Simulation summary

When an O atom (bonded to 2 In, 1 Ga and 1 Zn; 3.31 Å from the defect) at interstitial H (charge -1; as a hydroxyl; nearest metals Zn at 2.4 Å, Zn at 2.5 Å, In at 2.7 Å, In at 2.9 Å and In at 3.0 Å) in In-Ga-Zn oxide (amorphous, 2:1:2 metal atomic ratio) is calculated with LAK on r²SCAN geometries (remark: such values missed their lab check; a learned potential made the glass; it may ionize in a larger cell; metals trap two of the electrons, and in HSE06 such forms are almost never as stable as charge +1; includes a lasting rearrangement of the glass), the ¹⁷O NMR quadrupolar coupling parameter C_Q is -3.45 MHz. We ran HSE06 on r²SCAN geometries on an O atom (bonded to 2 Ga and 1 Zn; 2.56 Å from the defect) at an O vacancy with one H 3.9 Å away (charge -1; as H on metal; the missing O was bonded to 1 Ga and 3 Zn; the metals nearest to the vacant site are Ga at 1.6 Å, Zn at 1.6 Å, Ga at 2.0 Å, Ga at 3.2 Å and Ga at 3.3 Å) in In-Ga-Zn oxide (amorphous, 1:3:2 metal atomic ratio) (remark: such values missed their lab check; a learned potential made the glass; it may ionize in a larger cell; metals trap two of the electrons, and in HSE06 such forms are almost never as stable as charge +1) and found that its ¹⁷O NMR quadrupolar coupling parameter C_Q is 4.26 MHz. We ran LAK on r²SCAN geometries on an O atom (bonded to 4 Zn; 2.80 Å from the defect) at an O vacancy holding one H (charge +1; as H on metal; the missing O was bonded to 1 In, 1 Ga and 2 Zn; nearest metals Ga at 1.8 Å, Zn at 2.0 Å, In at 2.5 Å, Zn at 2.6 Å and Ga at 3.2 Å) in In-Ga-Zn oxide (amorphous, 1:1:4 metal atomic ratio) (remark: such values missed their lab check; a learned potential made the glass) and found that its ¹⁷O NMR quadrupolar coupling parameter C_Q is 2.86 MHz. When an O atom (bonded to 1 In and 3 Zn; 3.11 Å from the defect) at an O vacancy (charge 0; the missing O was bonded to 2 In and 2 Zn; nearest metals In at 1.8 Å, Zn at 1.8 Å, Zn at 2.5 Å, In at 2.7 Å and Zn at 3.1 Å) in amorphous In-Zn mixed oxide with a molar In-to-Zn ratio of 1:2 is calculated with DFT-r2SCAN (remark: such values missed their lab check; a learned potential made the glass), the ¹⁷O NMR quadrupolar coupling parameter C_Q is -3.16 MHz and the EFG asymmetry parameter η is 0.88. When an O atom (bonded to 3 In and 1 Ga; 3.11 Å from the defect) at interstitial H (charge -1; as H on metal; nearest metals In at 2.0 Å, In at 2.0 Å, Ga at 3.0 Å, Ga at 3.2 Å and In at 3.5 Å) in amorphous In-Ga mixed oxide with a molar In-to-Ga ratio of 2:1 is calculated with DFT-r2SCAN (remark: such values missed their lab check; a learned potential made the glass; usually not the lowest form at this charge; includes a lasting rearrangement of the glass), the ¹⁷O NMR quadrupolar coupling parameter C_Q is 3.00 MHz and the EFG asymmetry parameter η is 0.55. When an O atom (bonded to 3 Ga; 3.60 Å from the defect) at an O vacancy with one H 4.0 Å away (charge +1; as H on metal; the missing O was bonded to 3 Ga; the metals nearest to the vacant site are Ga at 1.7 Å, Ga at 2.1 Å, Ga at 2.4 Å, Ga at 3.0 Å and Ga at 3.4 Å) in amorphous Ga-Zn mixed oxide with a molar Ga-to-Zn ratio of 5:1 is calculated with LAK on r²SCAN geometries (remark: such values missed their lab check; a learned potential made the glass; includes a lasting rearrangement of the glass), the ¹⁷O NMR quadrupolar coupling parameter C_Q is 5.18 MHz. We ran DFT-r2SCAN on an O atom (bonded to 2 Ga and 2 Zn; 2.31 Å from the defect) at an O vacancy (charge +2; the missing O was bonded to 2 In, 1 Ga and 1 Zn; nearest metals In at 2.3 Å, In at 2.3 Å, Ga at 2.3 Å, Zn at 2.4 Å and Ga at 3.6 Å) in amorphous In-Ga-Zn oxide (In:Ga:Zn = 3:2:1) (remark: such values missed their lab check; a learned potential made the glass; includes a lasting rearrangement of the glass) and found that its ¹⁷O NMR quadrupolar coupling parameter C_Q is -1.93 MHz and its EFG asymmetry parameter η is 0.83. We ran LAK on r²SCAN geometries on an O atom (bonded to 2 In and 1 Ga; 3.61 Å from the defect) at interstitial H (charge +1; as a hydroxyl; nearest metals In at 2.5 Å, In at 2.6 Å, Ga at 2.9 Å, In at 3.2 Å and In at 3.5 Å) in a-InGaZnO4 at a low density of 5.53 g/cm³ (remark: such values missed their lab check; a learned potential made the glass) and found that its ¹⁷O NMR quadrupolar coupling parameter C_Q is 4.21 MHz. We ran HSE06 on r²SCAN geometries on an O atom (bonded to 2 In and 1 Ga; 2.83 Å from the defect) at interstitial H (charge -1; as H on metal; nearest metals Ga at 1.6 Å, Ga at 1.9 Å, Ga at 2.6 Å, Ga at 2.9 Å and Ga at 3.0 Å) in amorphous In-Ga mixed oxide with a molar In-to-Ga ratio of 1:5 (remark: such values missed their lab check; a learned potential made the glass; usually not the lowest form at this charge) and found that its ¹⁷O NMR quadrupolar coupling parameter C_Q is -5.09 MHz. We ran HSE06 on r²SCAN geometries on an O atom (bonded to 3 In and 1 Ga; 3.18 Å from the defect) at an O vacancy with one H 3.2 Å away (charge -1; as H on metal; the missing O was bonded to 2 In, 1 Ga and 1 Zn; the metals nearest to the vacant site are Ga at 1.5 Å, In at 1.9 Å, In at 2.1 Å, Ga at 3.7 Å and In at 3.8 Å) in In-Ga-Zn oxide (amorphous, 4:1:1 metal atomic ratio) (remark: such values missed their lab check; a learned potential made the glass; it may ionize in a larger cell; metals trap two of the electrons, and in HSE06 such forms are almost never as stable as charge +1; includes a lasting rearrangement of the glass) and found that its ¹⁷O NMR quadrupolar coupling parameter C_Q is 2.54 MHz. When an O atom (bonded to 4 In; 2.79 Å from the defect) at an O vacancy holding two H (charge 0; as two H on metals; the missing O was bonded to 4 In; nearest metals In at 2.1 Å, In at 2.2 Å, In at 2.5 Å, In at 2.5 Å and Ga at 3.6 Å) in In-Ga-Zn oxide (amorphous, 3:1:2 metal atomic ratio) is calculated with LAK on r²SCAN geometries (remark: such values missed their lab check; a learned potential made the glass), the ¹⁷O NMR quadrupolar coupling parameter C_Q is -1.58 MHz. We ran HSE06 on r²SCAN geometries on an O atom (bonded to 4 Zn; 2.84 Å from the defect) at an O vacancy (charge +2; the missing O was bonded to 4 Zn; nearest metals Zn at 1.9 Å, Zn at 2.0 Å, Zn at 2.3 Å, Zn at 2.4 Å and Ga at 2.9 Å) in amorphous Ga-Zn mixed oxide with a molar Ga-to-Zn ratio of 1:5 (remark: such values missed their lab check; a learned potential made the glass) and found that its ¹⁷O NMR quadrupolar coupling parameter C_Q is -2.50 MHz. We ran DFT-r2SCAN on an O atom (bonded to 2 In and 2 Zn; 2.93 Å from the defect) at two interstitial H from a split H2 (charge 0; as one H on metal and a hydroxyl; the metals nearest to either H are Zn at 1.7 Å, Zn at 1.8 Å, Zn at 2.2 Å, In at 2.6 Å and In at 2.8 Å) in In-Ga-Zn oxide (amorphous, 2:1:3 metal atomic ratio) (remark: such values missed their lab check; a learned potential made the glass) and found that its ¹⁷O NMR quadrupolar coupling parameter C_Q is 1.26 MHz and its EFG asymmetry parameter η is 0.45. We ran r²SCAN with semicore states on an O atom (bonded to 1 In, 1 Ga and 1 Zn at 1.85 to 2.21 Å) in amorphous In-Ga-Zn oxide (In:Ga:Zn = 2:1:1) (defect-free, quenched sample 8) (remark: such values missed their lab check; a learned potential made the glass) and found that its ¹⁷O NMR quadrupolar coupling parameter C_Q is 2.33 MHz. We ran DFT-r2SCAN on an O atom (bonded to 3 Ga; 2.86 Å from the defect) at an O vacancy holding one H (charge +1; as H on metal; the missing O was bonded to 2 In and 1 Ga; nearest metals Ga at 1.7 Å, In at 2.1 Å, In at 2.3 Å, Ga at 3.4 Å and Ga at 3.5 Å) in amorphous In-Ga oxide (In:Ga = 1:2) (remark: such values missed their lab check; a learned potential made the glass) and found that its ¹⁷O NMR quadrupolar coupling parameter C_Q is 6.05 MHz and its EFG asymmetry parameter η is 0.22. When an O atom (neighbours Zn at 2.02 Å (which has 3 O), Zn at 2.04 Å (4 O), In at 2.12 Å (5 O), In at 2.18 Å (5 O); 2.82 Å from the defect) at an O vacancy holding one H (charge +1; as H on metal; the missing O was bonded to 2 In and 2 Zn; nearest metals In at 1.9 Å, Zn at 2.0 Å, Zn at 2.4 Å, In at 2.6 Å and Ga at 3.5 Å) in amorphous In-Ga-Zn oxide (In:Ga:Zn = 5:1:3) is calculated with LAK on r²SCAN geometries (remark: such values missed their lab check; a learned potential made the glass), the ¹⁷O NMR quadrupolar coupling parameter C_Q is 3.40 MHz and the EFG asymmetry parameter η is 0.45.